Calculated properties

Rh6In2C in #225; r²SCAN; NN Rh–C separation 2.03 angstrom; NN Rh–In separation 2.82 angstrom
Y3Pt2Zn in #123; r²SCAN; ħω_p (intraband, unscreened) 4.75 eV; minimum unscreened plasma energy over polarizations 2.99 eV; energy of the lowest plasmon mode 10.81 eV; −Re(ε)/Im(ε) at a wavelength of 633 nm 0.43; solar-weighted absorptance of an optically thick sample 40 %; light transmittance τ_v of a 10 nm layer 43 %
Rb2TbErSe4 in #10; r²SCAN+rVV10 shifted to the HSE06 gap (remark: 4f levels left out); theoretical optical absorption onset relative to E_g 0.76 eV; optical absorption edge at 10 μm⁻¹ (direct transitions only) 3.55 eV; direct-transition absorption coefficient α(589 nm) 0.00 per μm; ideal solar conversion efficiency of a 0.5 micron thick PV cell without phonon-assisted absorption 1.3 %
SrIrBN in #129; r²SCAN; E_form -0.88 eV per atom
V3Rh5 in Amm2; r²SCAN; logarithmic volume derivative of the magnetic moment 2.16; bulk modulus of elasticity 253 GPa
Sr3Pd4Ga4 in #217; r²SCAN; ε′(633 nm) -7.8; optical dielectric constant (imaginary part, 633 nm) 7.7
CaPtBi2 in #129; r²SCAN+rVV10; mean atoms-in-molecules (AIM) charge on Ca 1.39 e; mean atoms-in-molecules (AIM) charge on Pt -1.00 e; mean atoms-in-molecules (AIM) charge on Bi -0.19 e
C19H14NOPS in P-1; r²SCAN+rVV10; C 2p orbital occupancy per atom 2.9; C 2p-band center vs. VBM (occupied states) -4.31 eV; H 1s orbital occupancy per atom 0.7; H 1s-band center vs. VBM (occupied states) -5.38 eV; P 3p orbital occupancy per atom 1.9; P 3p-band center vs. VBM (occupied states) -5.53 eV